crystal; symmetry; case; functional; surface formation energy [J m-2]
Sn5O6; P21/c; (90-2) surface; r²SCAN+rVV10; 0.70